Relaxed structures from a DFT study of SiHI2 adsorbed on Si-terminated NbSi2(10-12) precovered with 5.2 I per nm²

They can include metastable forms and reference structures, such as a clean host or a free molecule. Learned potentials proposed many of the starting structures, and made any amorphous part.

A slab (HI10Nb27Si61), relaxed in rev-vdW-DF2 with the first 45 atoms held:
99
Lattice="14.3393 0 0 -4.658 10.7008 0 0 0 25" pbc="T T F"
Si 10.837 1.617 6
Si 6.56 2.243 6.037
Si -0.275 5.184 6
Si 9.787 5.81 6.037
Si 2.952 8.751 6
Si -1.325 9.377 6.037
Si 13.782 0.504 6.487
Si 2.67 4.071 6.487
Si 5.897 7.638 6.487
Nb 8.364 0.541 6.881
Si 4.105 1.081 6.863
Nb 11.592 4.108 6.881
Si 7.332 4.648 6.863
Nb 0.479 7.674 6.881
Si 10.559 8.215 6.863
Nb 0.284 2.986 7.313
Nb 3.511 6.553 7.313
Nb 6.738 10.12 7.313
Nb 1.702 0.082 7.744
Nb 4.929 3.648 7.744
Nb 8.156 7.215 7.744
Si 9.119 3.031 7.763
Si -1.993 6.598 7.763
Si 1.234 10.165 7.763
Si 12.238 1.901 8.138
Si 1.126 5.468 8.138
Si 4.353 9.035 8.138
Si 6.803 2.023 8.588
Si 2.526 2.649 8.626
Si 10.03 5.59 8.588
Si 5.753 6.216 8.626
Si -1.082 9.157 8.588
Si 8.981 9.783 8.626
Si 9.748 0.911 9.076
Si -1.364 4.478 9.076
Si 1.863 8.045 9.076
Nb 4.331 0.947 9.47
Si 0.071 1.487 9.451
Nb 7.558 4.514 9.47
Si 3.298 5.054 9.451
Nb 10.785 8.081 9.47
Si 6.525 8.621 9.451
Nb 10.589 3.393 9.901
Nb -0.523 6.96 9.901
Nb 2.704 10.526 9.901
Nb 12.01 0.504 10.289
Si 5.09 3.43 10.326
Nb 0.896 4.063 10.271
Si 8.314 7 10.33
Nb 4.128 7.641 10.299
Si -2.793 10.567 10.322
Si 8.226 2.298 10.699
Si 11.449 5.865 10.701
Si 0.342 9.429 10.703
Si 12.84 3.067 11.14
Si 1.733 6.647 11.147
Si 2.694 2.412 11.229
Si 9.133 9.537 11.234
Si 4.951 10.204 11.171
Si 5.909 5.978 11.252
Si 5.731 1.312 11.748
Si 8.961 4.878 11.749
Si -2.148 8.444 11.741
Nb 0.275 1.387 11.994
Nb 3.492 4.95 11.993
Nb 6.723 8.523 12.012
Si 10.469 1.856 12.171
Si -0.624 5.42 12.183
Si 2.599 8.992 12.199
Nb 3.347 0.205 12.428
Nb 6.584 3.766 12.433
Nb 9.808 7.337 12.432
Nb 8.007 0.832 12.839
Nb 11.241 4.387 12.832
Nb 0.115 7.95 12.836
Si 12.278 0.38 12.908
Si 1.151 3.869 12.88
Si 4.377 7.466 12.953
Si 4.211 2.756 13.11
Si 7.43 6.321 13.125
Si -3.672 9.886 13.093
Si 8.925 3.125 13.523
Si -2.195 6.69 13.507
Si 1.021 10.253 13.509
Si -1.15 2.85 13.726
Si 1.954 6.278 13.708
Si 5.435 10.153 13.773
I 3.139 1.48 15.09
I 6.394 4.992 15.113
I 9.638 8.632 15.107
I 6.878 0.516 15.542
I 10.174 4.13 15.532
I -0.982 7.668 15.55
I -0.755 2.09 16.131
I 2.001 5.173 16.055
Si 5.796 9.719 16.107
H 7.162 9.26 16.493
I 4.263 7.863 16.685
I 9.993 0.828 17.755

A slab (HI10Nb27Si61), relaxed in rev-vdW-DF2 with the first 45 atoms held:
99
Lattice="14.3393 0 0 -4.658 10.7008 0 0 0 25" pbc="T T F"
Si 10.837 1.617 6
Si 6.56 2.243 6.037
Si -0.275 5.184 6
Si 9.787 5.81 6.037
Si 2.952 8.751 6
Si -1.325 9.377 6.037
Si 13.782 0.504 6.487
Si 2.67 4.071 6.487
Si 5.897 7.638 6.487
Nb 8.364 0.541 6.881
Si 4.105 1.081 6.863
Nb 11.592 4.108 6.881
Si 7.332 4.648 6.863
Nb 0.479 7.674 6.881
Si 10.559 8.215 6.863
Nb 0.284 2.986 7.313
Nb 3.511 6.553 7.313
Nb 6.738 10.12 7.313
Nb 1.702 0.082 7.744
Nb 4.929 3.648 7.744
Nb 8.156 7.215 7.744
Si 9.119 3.031 7.763
Si -1.993 6.598 7.763
Si 1.234 10.165 7.763
Si 12.238 1.901 8.138
Si 1.126 5.468 8.138
Si 4.353 9.035 8.138
Si 6.803 2.023 8.588
Si 2.526 2.649 8.626
Si 10.03 5.59 8.588
Si 5.753 6.216 8.626
Si -1.082 9.157 8.588
Si 8.981 9.783 8.626
Si 9.748 0.911 9.076
Si -1.364 4.478 9.076
Si 1.863 8.045 9.076
Nb 4.331 0.947 9.47
Si 0.071 1.487 9.451
Nb 7.558 4.514 9.47
Si 3.298 5.054 9.451
Nb 10.785 8.081 9.47
Si 6.525 8.621 9.451
Nb 10.589 3.393 9.901
Nb -0.523 6.96 9.901
Nb 2.704 10.526 9.901
Nb 12.015 0.502 10.281
Si 5.092 3.448 10.318
Nb 0.898 4.08 10.291
Si 8.326 7.002 10.324
Nb 4.122 7.634 10.287
Si -2.783 10.558 10.325
Si 8.228 2.3 10.688
Si 11.455 5.861 10.698
Si 0.342 9.412 10.734
Si 12.844 3.073 11.139
Si 4.96 10.198 11.139
Si 2.686 2.426 11.24
Si 5.924 5.993 11.247
Si 1.708 6.654 11.182
Si 9.142 9.54 11.241
Si 5.747 1.352 11.706
Si 8.959 4.885 11.732
Si -2.124 8.431 11.805
Nb 0.281 1.389 11.991
Nb 3.504 4.966 11.987
Nb 6.741 8.524 11.997
Si 10.486 1.841 12.173
Si -0.677 5.448 12.203
Si 2.62 8.987 12.216
Nb 3.36 0.232 12.421
Nb 6.58 3.786 12.428
Nb 9.84 7.326 12.42
Nb 8.016 0.83 12.807
Nb 11.222 4.377 12.81
Si 12.283 0.332 12.9
Si 1.131 3.926 12.909
Si 4.405 7.465 12.91
Nb 0.151 7.99 12.951
Si 4.218 2.769 13.104
Si 7.474 6.338 13.117
Si -3.646 9.891 13.084
Si 8.923 3.113 13.477
Si 1.065 10.339 13.455
Si -1.165 2.823 13.716
Si -2.198 6.649 13.666
Si 5.33 10.015 13.719
Si 2.097 6.364 13.751
I 3.133 1.551 15.096
I 6.424 5.083 15.105
I 9.84 8.601 15.137
I 6.955 0.638 15.52
I 10.115 3.94 15.553
H -0.433 5.306 15.938
Si -1.447 6.402 15.872
I -0.046 8.493 15.933
I -0.745 2.115 16.136
I 2.667 5.669 16.149
I 5.777 9.374 16.141
I -2.643 6.338 18.058

A slab (HI10Nb27Si61), relaxed in rev-vdW-DF2 with the first 45 atoms held:
99
Lattice="14.3393 0 0 -4.658 10.7008 0 0 0 25" pbc="T T F"
Si 10.837 1.617 6
Si 6.56 2.243 6.037
Si -0.275 5.184 6
Si 9.787 5.81 6.037
Si 2.952 8.751 6
Si -1.325 9.377 6.037
Si 13.782 0.504 6.487
Si 2.67 4.071 6.487
Si 5.897 7.638 6.487
Nb 8.364 0.541 6.881
Si 4.105 1.081 6.863
Nb 11.592 4.108 6.881
Si 7.332 4.648 6.863
Nb 0.479 7.674 6.881
Si 10.559 8.215 6.863
Nb 0.284 2.986 7.313
Nb 3.511 6.553 7.313
Nb 6.738 10.12 7.313
Nb 1.702 0.082 7.744
Nb 4.929 3.648 7.744
Nb 8.156 7.215 7.744
Si 9.119 3.031 7.763
Si -1.993 6.598 7.763
Si 1.234 10.165 7.763
Si 12.238 1.901 8.138
Si 1.126 5.468 8.138
Si 4.353 9.035 8.138
Si 6.803 2.023 8.588
Si 2.526 2.649 8.626
Si 10.03 5.59 8.588
Si 5.753 6.216 8.626
Si -1.082 9.157 8.588
Si 8.981 9.783 8.626
Si 9.748 0.911 9.076
Si -1.364 4.478 9.076
Si 1.863 8.045 9.076
Nb 4.331 0.947 9.47
Si 0.071 1.487 9.451
Nb 7.558 4.514 9.47
Si 3.298 5.054 9.451
Nb 10.785 8.081 9.47
Si 6.525 8.621 9.451
Nb 10.589 3.393 9.901
Nb -0.523 6.96 9.901
Nb 2.704 10.526 9.901
Nb 12.01 0.503 10.278
Si 5.093 3.437 10.32
Nb 0.901 4.075 10.293
Si 8.32 7.001 10.316
Nb 4.125 7.639 10.28
Si -2.789 10.566 10.334
Si 8.225 2.294 10.702
Si 11.457 5.858 10.703
Si 0.336 9.423 10.722
Si 4.953 10.206 11.148
Si 2.686 2.423 11.249
Si 12.841 3.076 11.152
Si 5.912 5.98 11.229
Si 1.712 6.634 11.158
Si 9.149 9.554 11.232
Si 5.728 1.318 11.749
Si 8.967 4.873 11.747
Si -2.138 8.43 11.772
Nb 0.276 1.389 11.993
Nb 3.506 4.968 11.984
Nb 6.734 8.527 11.993
Si 10.48 1.861 12.183
Si -0.678 5.46 12.22
Si 2.594 8.999 12.19
Nb 6.586 3.776 12.425
Nb 9.8 7.342 12.414
Nb 3.338 0.216 12.463
Nb 8.003 0.819 12.838
Nb 11.233 4.391 12.841
Si 12.283 0.351 12.892
Si 1.136 3.961 12.928
Si 4.418 7.522 12.887
Nb 0.15 7.963 12.896
Si 4.227 2.787 13.099
Si 7.445 6.318 13.088
Si -3.68 9.882 13.117
Si 8.919 3.109 13.525
Si 1.027 10.275 13.527
Si -2.268 6.74 13.602
Si -1.146 2.837 13.732
Si 2.23 6.542 13.734
Si 5.371 10.072 13.74
H 0.326 7.924 14.896
I 3.146 1.641 15.092
I 6.434 5.071 15.1
I 9.537 8.598 15.075
Si -1.102 7.485 15.457
I 6.928 0.477 15.563
I 10.158 4.011 15.563
I 13.534 1.769 16.063
I 2.899 6.285 16.178
I 5.784 9.451 16.17
I -0.741 5.396 16.715
I -1.446 9.218 17.189

A slab (I8Nb27Si60), relaxed in rev-vdW-DF2 with the first 45 atoms held:
95
Lattice="14.3393 0 0 -4.658 10.7008 0 0 0 25" pbc="T T F"
Si 10.837 1.617 6
Si 6.56 2.243 6.037
Si -0.275 5.184 6
Si 9.787 5.81 6.037
Si 2.952 8.751 6
Si -1.325 9.377 6.037
Si 13.782 0.504 6.487
Si 2.67 4.071 6.487
Si 5.897 7.638 6.487
Nb 8.364 0.541 6.881
Si 4.105 1.081 6.863
Nb 11.592 4.108 6.881
Si 7.332 4.648 6.863
Nb 0.479 7.674 6.881
Si 10.559 8.215 6.863
Nb 0.284 2.986 7.313
Nb 3.511 6.553 7.313
Nb 6.738 10.12 7.313
Nb 1.702 0.082 7.744
Nb 4.929 3.648 7.744
Nb 8.156 7.215 7.744
Si 9.119 3.031 7.763
Si -1.993 6.598 7.763
Si 1.234 10.165 7.763
Si 12.238 1.901 8.138
Si 1.126 5.468 8.138
Si 4.353 9.035 8.138
Si 6.803 2.023 8.588
Si 2.526 2.649 8.626
Si 10.03 5.59 8.588
Si 5.753 6.216 8.626
Si -1.082 9.157 8.588
Si 8.981 9.783 8.626
Si 9.748 0.911 9.076
Si -1.364 4.478 9.076
Si 1.863 8.045 9.076
Nb 4.331 0.947 9.47
Si 0.071 1.487 9.451
Nb 7.558 4.514 9.47
Si 3.298 5.054 9.451
Nb 10.785 8.081 9.47
Si 6.525 8.621 9.451
Nb 10.589 3.393 9.901
Nb -0.523 6.96 9.901
Nb 2.704 10.526 9.901
Nb 12.015 0.505 10.286
Si 5.096 3.434 10.323
Nb 0.9 4.069 10.287
Si 8.325 6.999 10.322
Nb 4.123 7.629 10.281
Si -2.792 10.567 10.326
Si 8.226 2.292 10.707
Si 11.452 5.866 10.704
Si 0.336 9.431 10.706
Si 12.839 3.07 11.147
Si 1.725 6.635 11.147
Si 4.946 10.184 11.125
Si 2.688 2.411 11.24
Si 5.914 5.979 11.24
Si 9.141 9.544 11.238
Si 5.726 1.312 11.743
Si 8.968 4.877 11.742
Si -2.15 8.444 11.749
Nb 0.277 1.389 11.992
Nb 3.503 4.956 11.993
Nb 6.734 8.515 11.999
Si 10.489 1.861 12.184
Si -0.639 5.424 12.175
Si 2.597 8.995 12.181
Nb 3.347 0.207 12.442
Nb 6.579 3.776 12.437
Nb 9.807 7.34 12.435
Nb 11.235 4.383 12.838
Nb 0.118 7.945 12.84
Si 12.295 0.368 12.907
Nb 7.986 0.831 12.866
Si 1.158 3.924 12.909
Si 4.361 7.448 12.911
Si 4.218 2.761 13.11
Si 7.458 6.315 13.101
Si -3.676 9.886 13.112
Si 8.916 3.131 13.514
Si -2.203 6.685 13.514
Si 5.274 10.005 13.528
Si 1.02 10.239 13.515
Si -1.095 2.903 13.734
Si 2.073 6.406 13.734
I 3.152 1.529 15.109
I 6.397 5.088 15.118
I 9.582 8.642 15.126
I 6.899 0.47 15.588
I 10.17 4.04 15.561
I -0.962 7.599 15.559
I -0.668 2.271 16.172
I 2.539 5.805 16.172
